With r²SCAN, we obtain for Sn interstitial in a-Ta3N5 (charge +3, mean over cells' lowest sites) (remark: this method missed its lab check; a learned potential made the glass; charge or spin leaves the guest in some cells) a d_min(Sn–X), X = any neighbouring atom of 2.08 angstrom.